r²SCAN predicts that the Mössbauer hyperfine parameters of 99Ru in RuMn3Nb2 [C2] has a Ru Mössbauer isomer shift with respect to ruthenium metal of 0.21 mm/s, a nuclear quadrupole coupling constant of ruthenium of -0.09 mm/s, a ruthenium electric field gradient (V_zz) of -1.14 ×10²¹ V/m² and a (V_xx − V_yy)/V_zz at the Ru site of 0.16.
r²SCAN predicts that the Mössbauer hyperfine parameters of 99Ru in RuCoMg2La6 [Fm-3m] has a Ru Mössbauer isomer shift with respect to ruthenium metal of 0.14 mm/s and a nuclear quadrupole coupling constant of ruthenium of 0.00 mm/s.